crystal & case & functional & remark & core-level Ga 2p binding-energy shift (relative to its element's mean in the defect-free film) [eV] \\
\hline
amorphous InGaZnO4 cooled from the melt at 270 K/ps & Ga atom (neighbours O at 1.86, 1.90 and 1.91 Å; H at 1.67 and 2.05 Å; nearest metal Zn at 3.17 Å; 1.67 Å from the defect) at an O vacancy holding two H (charge 0; as two H on metals; the missing O was bonded to 1 In, 1 Ga and 2 Zn; nearest metals Ga at 1.8 Å, Zn at 2.0 Å, In at 2.2 Å, Zn at 2.3 Å and In at 3.6 Å) & r²SCAN ΔSCF & not checked against measurements; a learned potential made the glass & 0.33 \\